First-principles data

Within HSE06-D3(BJ)//r2SCAN+rVV10 with a ωB97M-V cluster correction, the reaction Sn-O-H* + SiH(NMe2)3 → Sn-O-SiH(NMe2)2* + HNMe2 (next cycle's ligand exchange; following O-H* + SnCl4 → O-SnCl3* + HCl and then O-SnCl3* + H2O → O-SnCl2(OH)* + HCl and then O-SnCl2(OH)* + H2O → O-SnCl(OH)2* + HCl and then O-SnCl(OH)2* + H2O → O-Sn(OH)3* + HCl; the grafted Sn is bonded to one O and one OH of the surface) on α-cristobalite SiO₂(101) slab with 4.9 single Si–OH groups per square nanometer of surface (1.63 nm² cell) (remark: not checked against measurements; includes a rearrangement of the surface; the starting surface has a lower form) is found to have a binding energy of the reactant to the surface (negative if bound) of -1.12 eV.